Simulation summary

one adsorbed copper atom at a step with a triangular microfacet (B type) on the (0001) surface of osmium by transition-state theory on PBEsol with r²SCAN+rVV10's prefactor (remark: the same calculation in r2SCAN+rVV10 missed its lab check on barriers) → intralayer hop rate per path on the terrace, 25 °C 3.3e+09 s⁻¹, intralayer hop rate per path on the terrace, 100 °C 1.2e+10 s⁻¹, intralayer hop rate per path on the terrace, 250 °C 5.4e+10 s⁻¹
single adatom of Mg at a step of type A (square microfacet) on Hf(0001) by transition-state theory on r²SCAN+rVV10 with PBEsol's prefactor (remark: this method missed its lab check on barriers; the program warned about an electronic state; the slab's magnetism may be an artefact) → intralayer hop rate per path on the terrace, 25 °C 5.4e+09 s⁻¹, intralayer hop rate per path on the terrace, 100 °C 1.9e+10 s⁻¹, intralayer hop rate per path on the terrace, 250 °C 7.8e+10 s⁻¹
a single Pd adatom at an A step (with a square microfacet) of Rh(111) by transition-state theory on r²SCAN+rVV10 with PBEsol's prefactor (remark: this method missed its lab check on barriers; the slab's magnetism may be an artefact; only a scale, as the barrier is under 3 kT) → intralayer hop rate per path on the terrace, 400 °C 1.5e+11 s⁻¹
single Ir adatom at a B step (with a triangular microfacet) of fcc Co(111) by transition-state theory on RPBE (remark: the same calculation in r2SCAN+rVV10 missed its lab check on barriers; the adatom is metastable, as it's lower once it enters or rearranges the surface; only a scale, as the barrier is under 3 kT) → intralayer hop rate per path on the terrace, 250 °C 9.5e+10 s⁻¹, intralayer hop rate per path on the terrace, 400 °C 1.8e+11 s⁻¹
single adatom of Pd at a step of type A (square microfacet) on Au(111) by transition-state theory on r²SCAN+rVV10 (remark: this method missed its lab check on barriers) → intralayer hop rate per path on the terrace, 25 °C 4.4e+09 s⁻¹, intralayer hop rate per path on the terrace, 100 °C 1.4e+10 s⁻¹, intralayer hop rate per path on the terrace, 250 °C 5.3e+10 s⁻¹
one adsorbed tin atom at a step with a triangular microfacet (B type) on the (111) surface of palladium by transition-state theory on RPBE with PBEsol's prefactor (remark: the same calculation in r2SCAN+rVV10 missed its lab check on barriers; the slab's magnetism may be an artefact; only a scale, as the barrier is under 3 kT) → intralayer hop rate per path on the terrace, 250 °C 1.2e+11 s⁻¹, intralayer hop rate per path on the terrace, 400 °C 2.1e+11 s⁻¹
lone Cr adatom at a step of Ni(100) whose edge runs along a close-packed row by transition-state theory on r²SCAN+rVV10 with RPBE's prefactor (remark: this method missed its lab check on barriers) → intralayer hop rate per path on the terrace, 25 °C 810000 s⁻¹, intralayer hop rate per path on the terrace, 100 °C 1.7e+07 s⁻¹, intralayer hop rate per path on the terrace, 250 °C 5.5e+08 s⁻¹, intralayer hop rate per path on the terrace, 400 °C 3.8e+09 s⁻¹
one adsorbed palladium atom at a step with a triangular microfacet (B type) on the (111) surface of copper by transition-state theory on PBEsol with r²SCAN+rVV10's prefactor (remark: the same calculation in r2SCAN+rVV10 missed its lab check on barriers; only a scale, as the barrier is under 3 kT) → intralayer hop rate per path on the terrace, 25 °C 3.2e+11 s⁻¹, intralayer hop rate per path on the terrace, 100 °C 4.5e+11 s⁻¹, intralayer hop rate per path on the terrace, 250 °C 6.7e+11 s⁻¹, intralayer hop rate per path on the terrace, 400 °C 8.3e+11 s⁻¹
a single Zr adatom at an A step (with a square microfacet) of Pt(111) by transition-state theory on PBEsol (remark: the same calculation in r2SCAN+rVV10 missed its lab check on barriers; the adatom is metastable, as it's lower once it enters or rearranges the surface; only a scale, as the barrier is under 3 kT) → intralayer hop rate per path on the terrace, 400 °C 1.6e+11 s⁻¹
single adatom of Cr at a step of type A (square microfacet) on Ir(111) by transition-state theory on PBEsol with r²SCAN+rVV10's prefactor (remark: the same calculation in r2SCAN+rVV10 missed its lab check on barriers) → intralayer hop rate per path on the terrace, 25 °C 2.2e+08 s⁻¹, intralayer hop rate per path on the terrace, 100 °C 1.4e+09 s⁻¹, intralayer hop rate per path on the terrace, 250 °C 1.2e+10 s⁻¹, intralayer hop rate per path on the terrace, 400 °C 3.9e+10 s⁻¹